DFT results

Formula, Space group, Case, Functional, Result
Ta-V compound Ta3V, "Fm-3m, No. 225", "(110) surface plane, film thickness 6.8 Å", MVS, vacuum work function 5.0 eV
InTaO4, C2/m, -, r2SCAN, formation energy -2.6 eV/atom
Ir-Rh compound Ir3Rh, "Pm-3m, No. 221", "(111) surface plane, film thickness 13.2 Å", MS1, vacuum work function 5.5 eV
Ru5GeSi4, "P4/mmm, No. 123", "(110) surface plane, film thickness 8.3 Å", HSE06, calculated E_gap 0.0 eV